Calculated properties

Task: estimate the DFT-r2SCAN result for an ultrathin sheet of AlPN2 (+1.6% biaxial strain in its plane).
Answer: electron effective mass m* 0.28 m_e

Q: What does DFT-PBEsol give for zirconium germanate (I-4m2, no. 119)?
A: The electron effective mass m* is 0.59 m_e.